First-principles data

According to vdW-DF-cx, Ga3AlN2As2 (space group Pm) has a D(E) averaged from about 0.2 eV below to about 0.2 eV above E$_{F}$ of 0.031 states/eV per atom.